- amorphous InGaO_x (In/Ga = 1/2), hydroxyl's O at interstitial H (charge +1): r2SCAN meta-GGA (remark: such values missed their lab check; a learned potential made the glass; some sites aren't minima in HSE06; some sites include a lasting rearrangement of the glass) mean absolute nuclear quadrupole coupling constant C_Q of oxygen-17 across the 10 sites bonded to 1 indium and 1 gallium neighbours 6.45 MHz, mean absolute nuclear quadrupole coupling constant C_Q of oxygen-17 across the 4 sites bonded to 1 indium and 2 gallium neighbours 5.44 MHz
- amorphous 2:1:1 indium-gallium-zinc oxide, O atom (of those within 4 Å) whose 1s level changes most at interstitial H (charge -1): r2SCAN meta-GGA (remark: such values missed their lab check; a learned potential made the glass; some sites aren't minima in HSE06; some sites include a lasting rearrangement of the glass; most sites probably have a lower form) absolute value of C_Q(¹⁷O), averaged over 32 sites 3.70 MHz, smallest absolute ¹⁷O quadrupole coupling constant C_Q among 32 sites 1.35 MHz, ¹⁷O NMR quadrupolar coupling magnitude abs(C_Q), highest of 32 sites 5.56 MHz, standard deviation (1σ) of the magnitude of the ¹⁷O quadrupolar coupling constant C_Q over 32 sites 1.22 MHz, mean absolute nuclear quadrupole coupling constant C_Q of oxygen-17 across the 6 sites bonded to 2 indium and 1 zinc neighbours 4.21 MHz
- amorphous In-Ga-Zn oxide (In:Ga:Zn = 3:1:2), O atom (of those within 4 Å) whose 1s level changes most at an O vacancy holding one H (charge +1): LAK on r2SCAN geometries (remark: such values missed their lab check; a learned potential made the glass; some sites aren't minima in HSE06; some sites include a lasting rearrangement of the glass) absolute value of C_Q(¹⁷O), averaged over 21 sites 3.66 MHz, smallest absolute ¹⁷O quadrupole coupling constant C_Q among 21 sites 1.16 MHz, ¹⁷O NMR quadrupolar coupling magnitude abs(C_Q), highest of 21 sites 5.20 MHz, standard deviation (1σ) of the magnitude of the ¹⁷O quadrupolar coupling constant C_Q over 21 sites 1.00 MHz
- amorphous 3:2:1 indium-gallium-zinc oxide, O atom (of those within 4 Å) whose 1s level changes most at an O vacancy holding one H (charge +1): HSE06 on r2SCAN geometries (remark: such values missed their lab check; a learned potential made the glass; some sites include a lasting rearrangement of the glass) absolute value of C_Q(¹⁷O), averaged over 25 sites 3.63 MHz, smallest absolute ¹⁷O quadrupole coupling constant C_Q among 25 sites 1.00 MHz, ¹⁷O NMR quadrupolar coupling magnitude abs(C_Q), highest of 25 sites 6.04 MHz, standard deviation (1σ) of the magnitude of the ¹⁷O quadrupolar coupling constant C_Q over 25 sites 1.46 MHz, mean abs(C_Q) of ¹⁷O over 3 sites coordinated by 3 Ga 5.36 MHz, mean absolute nuclear quadrupole coupling constant C_Q of oxygen-17 across the 4 sites bonded to 2 indium and 2 gallium neighbours 3.00 MHz
- amorphous Ga-Zn oxide (Ga:Zn = 1:2), O atom (of those within 4 Å) whose 1s level changes most at an O vacancy (charge +2): LAK on r2SCAN geometries (remark: such values missed their lab check; a learned potential made the glass; most sites include a lasting rearrangement of the glass) mean absolute nuclear quadrupole coupling constant C_Q of oxygen-17 across the 6 sites bonded to 1 gallium and 2 zinc neighbours 4.62 MHz, mean absolute nuclear quadrupole coupling constant C_Q of oxygen-17 across the 10 sites bonded to 1 gallium and 3 zinc neighbours 3.01 MHz
- amorphous 1:3:6 indium-gallium-zinc oxide, O atom (of those within 4 Å) whose 1s level changes most at an O vacancy (charge 0): LAK on r2SCAN geometries (remark: such values missed their lab check; a learned potential made the glass; some sites may ionize in a larger cell; some sites include a lasting rearrangement of the glass) absolute value of C_Q(¹⁷O), averaged over 33 sites 3.23 MHz, smallest absolute ¹⁷O quadrupole coupling constant C_Q among 33 sites 1.30 MHz, ¹⁷O NMR quadrupolar coupling magnitude abs(C_Q), highest of 33 sites 5.37 MHz, standard deviation (1σ) of the magnitude of the ¹⁷O quadrupolar coupling constant C_Q over 33 sites 1.27 MHz, mean absolute nuclear quadrupole coupling constant C_Q of oxygen-17 across the 3 sites bonded to 1 gallium and 2 zinc neighbours 4.45 MHz
- amorphous 5:1:6 indium-gallium-zinc oxide, hydroxyl's O at interstitial H (charge -1; with two electrons trapped on metals): r2SCAN meta-GGA (remark: such values missed their lab check; a learned potential made the glass; most sites may ionize in a larger cell; some sites aren't minima in HSE06; most sites include a lasting rearrangement of the glass; most sites are probably less stable than at charge +1) absolute value of C_Q(¹⁷O), averaged over 31 sites 5.45 MHz, smallest absolute ¹⁷O quadrupole coupling constant C_Q among 31 sites 2.79 MHz, ¹⁷O NMR quadrupolar coupling magnitude abs(C_Q), highest of 31 sites 6.86 MHz, standard deviation (1σ) of the magnitude of the ¹⁷O quadrupolar coupling constant C_Q over 31 sites 1.09 MHz, mean absolute nuclear quadrupole coupling constant C_Q of oxygen-17 across the 6 sites bonded to 2 indium and 1 zinc neighbours 4.91 MHz, site-averaged ¹⁷O quadrupolar coupling magnitude abs(C_Q) over 4 sites bonded to 1 In, 1 Ga and 1 Zn 6.03 MHz
- amorphous 1:3:2 indium-gallium-zinc oxide, hydroxyl's O at interstitial H (charge -1; with two electrons trapped on metals): HSE06 on r2SCAN geometries (remark: such values missed their lab check; a learned potential made the glass; some sites may ionize in a larger cell; some sites include a lasting rearrangement of the glass; most sites are probably less stable than at charge +1) absolute value of C_Q(¹⁷O), averaged over 33 sites 5.98 MHz, smallest absolute ¹⁷O quadrupole coupling constant C_Q among 33 sites 2.19 MHz, ¹⁷O NMR quadrupolar coupling magnitude abs(C_Q), highest of 33 sites 7.87 MHz, standard deviation (1σ) of the magnitude of the ¹⁷O quadrupolar coupling constant C_Q over 33 sites 1.13 MHz, mean absolute nuclear quadrupole coupling constant C_Q of oxygen-17 across the 8 sites bonded to 1 gallium and 1 zinc neighbours 6.56 MHz, site-averaged ¹⁷O quadrupolar coupling magnitude abs(C_Q) over 7 sites bonded to 1 In, 1 Ga and 1 Zn 5.53 MHz